When NiAl2 (space group P-3m1) is calculated with r²SCAN, the calculated density is 4.636 g/cc, the mean nearest-neighbor separation is 2.456 Å, the lattice constant a is 2.772 Å, the unit cell dimension c is 6.065 Å and the mean Al-site bond distance (CN = 12) is 2.708 Å.
When HfTa2 (space group P6/mmm) is calculated with r²SCAN, the calculated density is 15.16 g/cc, the mean nearest-neighbor separation is 2.835 Å, the lattice constant a is 4.875 Å, the unit cell dimension c is 2.876 Å and the mean Ta-site bond distance (CN = 11) is 3.014 Å.
When ordered LaIn0.5Al0.5 (space group P4/mmm) is calculated with r²SCAN, the calculated density is 5.936 g/cc, the mean nearest-neighbor separation is 3.344 Å, the lattice constant a is 3.870 Å, the unit cell dimension c is 7.839 Å and the mean Al-site bond distance (CN = 8) is 3.323 Å.
In experiments on AgInSe2 (chalcopyrite, I-42d), the density is 5.81 g/cm³ (X-ray). When AgInSe2 (space group Pmn21) is calculated with r²SCAN, the calculated density is 5.565 g/cc, the mean nearest-neighbor separation is 2.569 Å, the lattice constant a is 4.332 Å, the unit cell dimension b is 8.638 Å, the unit cell dimension c is 6.071 Å and the mean Se–neighbor distance (4 nearest neighbors) is 2.644 Å.
We ran GGA-PBEsol on Hg2AgAlS4 (space group I-42m) and found that its calculated density is 5.998 g/cc, its mean nearest-neighbor separation is 2.369 Å, its lattice constant a is 5.756 Å, its unit cell dimension c is 11.10 Å and its mean Hg-site bond distance (CN = 4) is 2.544 Å.
We ran r²SCAN on Mg2YAu2 (space group I4/mmm) and found that its calculated density is 8.277 g/cc, its mean nearest-neighbor separation is 2.829 Å, its lattice constant a is 4.090 Å, its unit cell dimension c is 12.75 Å and its mean first-shell distance ⟨R⟩ for the Au site is 2.736 Å.
We ran r²SCAN on LiScSTe (space group Cc) and found that its calculated density is 3.150 g/cc, its mean nearest-neighbor separation is 2.544 Å, its lattice constant a is 8.649 Å, its unit cell dimension b is 8.648 Å, its unit cell dimension c is 7.363 Å and its conventional-cell β is 125.9 °.
When NbAl (space group P6_3/mmc) is calculated with r²SCAN, the calculated density is 5.767 g/cc, the mean nearest-neighbor separation is 2.870 Å, the lattice constant a is 2.932 Å, the unit cell dimension c is 9.271 Å and the mean Nb-site bond distance (CN = 12) is 2.901 Å.
We ran r²SCAN on Ta4WRu3 (space group P4/mmm) and found that its calculated density is 15.71 g/cc, its mean nearest-neighbor separation is 2.732 Å, its lattice constant a is 3.191 Å, its unit cell dimension c is 12.57 Å and its mean first-shell distance ⟨R⟩ for the Ta site is 2.866 Å.
When TiZn2Sn (space group P4/mmm) is calculated with r²SCAN, the calculated density is 7.458 g/cc, the mean nearest-neighbor separation is 2.845 Å, the lattice constant a is 4.024 Å, the unit cell dimension c is 4.089 Å and the mean Zn-site bond distance (CN = 12) is 2.861 Å.
When InB3N4 (space group P-43m) is calculated with r²SCAN, the calculated density is 5.228 g/cc, the mean nearest-neighbor separation is 1.711 Å, the lattice constant a is 4.012 Å, the mean B–neighbor distance (4 nearest neighbors) is 1.674 Å and the mean In–neighbor distance (4 nearest neighbors) is 1.969 Å.
When Ba6Na2CdIn3 (space group Immm) is calculated with GGA-PBEsol, the calculated density is 4.814 g/cc, the mean nearest-neighbor separation is 3.604 Å, the lattice constant a is 5.983 Å, the unit cell dimension b is 8.516 Å, the unit cell dimension c is 17.96 Å and the mean Cd–neighbor distance (8 nearest neighbors) is 3.570 Å.
We ran HSE on ordered Al0.5In1.5S3 (space group Cm) and found that its calculated density is 3.197 g/cc, its mean nearest-neighbor separation is 2.337 Å, its lattice constant a is 12.99 Å, its unit cell dimension b is 7.306 Å, its unit cell dimension c is 7.051 Å and its conventional-cell β is 118.9 °.
When PbCd3TeSSe2 (space group Cm) is calculated with r²SCAN, the calculated density is 5.839 g/cc, the mean nearest-neighbor separation is 2.665 Å, the lattice constant a is 8.563 Å, the unit cell dimension b is 9.024 Å, the unit cell dimension c is 6.391 Å and the conventional-cell β is 96.85 °.
We ran r²SCAN on SrCa2I6 (space group P-6) and found that its calculated density is 4.744 g/cc, its mean nearest-neighbor separation is 3.377 Å, its lattice constant a is 8.754 Å, its unit cell dimension c is 4.901 Å, its mean Sr–neighbor distance (9 nearest neighbors) is 3.533 Å and its mean Ca–neighbor distance (9 nearest neighbors) is 3.446 Å.
When Ba6Se3TeS2 (space group C2/m) is calculated with HSE, the calculated density is 4.750 g/cc, the mean nearest-neighbor separation is 3.241 Å, the lattice constant a is 14.79 Å, the unit cell dimension b is 6.660 Å, the unit cell dimension c is 9.369 Å and the conventional-cell β is 108.4 °.
We ran r²SCAN on CaYCuSi (space group F-43m) and found that its calculated density is 4.246 g/cc, its mean nearest-neighbor separation is 3.037 Å, its lattice constant a is 7.014 Å and its mean Si-site bond distance (CN = 8) is 3.037 Å.
When InOF (Fddd) is measured, the density is 6.6 g/cm³. We ran r²SCAN on InOF (space group P21/c) and found that its calculated density is 6.594 g/cc, its mean nearest-neighbor separation is 2.134 Å, its lattice constant a is 5.154 Å, its unit cell dimension b is 5.381 Å, its unit cell dimension c is 5.472 Å and its conventional-cell β is 96.05 °.
Experimentally, GaN (wurtzite, P63mc) has a density of 6.15 g/cm³. We ran r²SCAN on gallium(III) nitride (space group P4_2/mnm) and found that its calculated density is 5.845 g/cc, its mean nearest-neighbor separation is 1.916 Å, its lattice constant a is 5.468 Å, its unit cell dimension c is 3.183 Å and its shortest distance between gallium and a neighbouring atom is 1.916 Å.
Experiment gives O2 (γ, cubic, Pm-3n) a density of 1.32 g/cm³ (48 K, X-ray). We ran HSE06+D3 on O (space group P42/mnm) and found that its calculated density is 1.390 g/cc.
We ran r²SCAN on TiPtAg (space group P4/nmm) and found that its calculated density is 11.92 g/cc, its mean nearest-neighbor separation is 2.681 Å, its lattice constant a is 3.372 Å, its unit cell dimension c is 8.594 Å and its mean Ag-site bond distance (CN = 14) is 3.000 Å.
We ran r²SCAN on Mg4SeO3 (space group Pm-3m) and found that its calculated density is 3.730 g/cc, its mean nearest-neighbor separation is 2.319 Å, its lattice constant a is 4.639 Å, its mean O–neighbor distance (6 nearest neighbors) is 2.319 Å and its mean Se–neighbor distance (6 nearest neighbors) is 2.319 Å.
We ran r²SCAN on Y2Si2S7 (space group C2/m) and found that its calculated density is 2.828 g/cc, its mean nearest-neighbor separation is 2.223 Å, its lattice constant a is 8.704 Å, its unit cell dimension b is 10.80 Å, its unit cell dimension c is 5.854 Å and its conventional-cell β is 101.9 °.
We ran r²SCAN on PdRh2Zn (space group I-4m2) and found that its calculated density is 11.29 g/cc, its mean nearest-neighbor separation is 2.694 Å, its lattice constant a is 3.825 Å, its unit cell dimension c is 7.590 Å and its mean Pd-site bond distance (CN = 12) is 2.698 Å.
We ran r²SCAN on FrTl2NbSe3S (space group Cm) and found that its calculated density is 5.954 g/cc, its mean nearest-neighbor separation is 2.698 Å, its lattice constant a is 8.847 Å, its unit cell dimension b is 11.72 Å, its unit cell dimension c is 6.858 Å and its conventional-cell β is 128.8 °.
When NbNi2Al3 (space group P4/mmm) is calculated with r²SCAN, the calculated density is 6.046 g/cc, the mean nearest-neighbor separation is 2.534 Å, the lattice constant a is 2.859 Å, the unit cell dimension c is 9.787 Å and the mean Nb-site bond distance (CN = 12) is 2.864 Å.
When OsCuAl (space group P4/nmm) is calculated with r²SCAN, the calculated density is 11.84 g/cc, the mean nearest-neighbor separation is 2.551 Å, the lattice constant a is 2.807 Å, the unit cell dimension c is 9.996 Å and the mean Os-site bond distance (CN = 14) is 2.811 Å.
We ran r²SCAN on Al5Ge (space group Cmmm) and found that its calculated density is 3.545 g/cc, its mean nearest-neighbor separation is 2.789 Å, its lattice constant a is 4.094 Å, its unit cell dimension b is 12.15 Å, its unit cell dimension c is 3.909 Å and its mean Ge-site bond distance (CN = 12) is 2.857 Å.
When WTiSi2 (space group P4mm) is calculated with r²SCAN, the calculated density is 8.349 g/cc, the mean nearest-neighbor separation is 2.608 Å, the lattice constant a is 3.274 Å, the unit cell dimension c is 5.341 Å and the mean Ti-site bond distance (CN = 14) is 2.858 Å.
When Mg3MnSe2Te2 (space group R3m) is calculated with HSE (remark: not the ground state), the calculated density is 3.778 g/cc, the mean nearest-neighbor separation is 2.645 Å, the lattice constant a is 4.376 Å, the unit cell dimension c is 43.01 Å and the mean Mn-site bond distance (CN = 4) is 2.739 Å.
When Ge3S5Se (space group Cm) is calculated with r2SCAN+D3(BJ), the calculated density is 4.158 g/cc, the mean nearest-neighbor separation is 2.410 Å, the lattice constant a is 13.29 Å, the unit cell dimension b is 3.442 Å, the unit cell dimension c is 8.408 Å and the conventional-cell β is 108.4 °.
We ran r²SCAN on ordered Sr2Ir2Al0.5Ga0.5Si (space group I4mm) and found that its calculated density is 7.506 g/cc, its mean nearest-neighbor separation is 2.683 Å, its lattice constant a is 6.011 Å, its unit cell dimension c is 15.58 Å, its mean Ga–neighbor distance (4 nearest neighbors) is 2.540 Å and its mean Al–neighbor distance (4 nearest neighbors) is 2.481 Å.